{"formula": "Li2BaW2O8", "sg": "P-3", "xc": "DFT (r2SCAN)", "remark": "without LO-TO splitting", "highest zone-center phonon frequency [cm-1]": 995}
{"formula": "LiY₃SiSe₆S", "sg": "P2₁", "xc": "r2SCAN+rVV10", "remark": "without LO-TO splitting", "highest zone-center phonon frequency [cm-1]": 439}
{"formula": "RbTaMoO₆", "sg": "P1", "xc": "DFT (r2SCAN)", "remark": "without LO-TO splitting", "highest zone-center phonon frequency [cm-1]": 961}
{"formula": "BaB₂O₃F₂", "sg": "P321", "xc": "DFT (r2SCAN)", "remark": "without LO-TO splitting", "highest zone-center phonon frequency [cm-1]": 1056}
{"formula": "K₂NbSbO₆", "sg": "I4/mmm", "xc": "hybrid DFT (HSE06)", "remark": "without LO-TO splitting", "highest zone-center phonon frequency [cm-1]": 878}
{"formula": "CsLu₂F₇", "sg": "Cmmm", "xc": "DFT (r2SCAN)", "remark": "without LO-TO splitting", "highest zone-center phonon frequency [cm-1]": 504}
{"formula": "NaBiO₃", "sg": "Fd3̄m", "xc": "DFT (r2SCAN)", "remark": "without LO-TO splitting", "highest zone-center phonon frequency [cm-1]": 697}
{"formula": "Na₂CdSnS₄", "sg": "Pc", "xc": "DFT (r2SCAN)", "remark": "without LO-TO splitting", "highest zone-center phonon frequency [cm-1]": 364}
{"formula": "CsBrF", "sg": "I4/mmm", "xc": "DFT (r2SCAN)", "remark": "without LO-TO splitting", "highest zone-center phonon frequency [cm-1]": 274}
{"formula": "Cs₂OsWO₈", "sg": "I4̄2m", "xc": "DFT (r2SCAN)", "remark": "without LO-TO splitting", "highest zone-center phonon frequency [cm-1]": 1010}
{"formula": "CaBe₂(BO₃)₂", "sg": "P1̄", "xc": "DFT (r2SCAN)", "remark": "without LO-TO splitting", "highest zone-center phonon frequency [cm-1]": 1338}
{"formula": "LiZnI₅", "sg": "Cm", "xc": "DFT (r2SCAN)", "remark": "without LO-TO splitting", "highest zone-center phonon frequency [cm-1]": 353}